First-principles data

rutile O2Ti by PW91 (remark: doubtful: it includes the strain energy of another functional's geometry) -> energy relative to the C2/m phase 36.22 meV per atom
Mo3WSe8 in Pmm2, +0.75% biaxial strain in the (010) plane by CHGNet 0.3.0+D3(BJ) (machine-learned potential) -> average volume per atom 20 Å^3/atom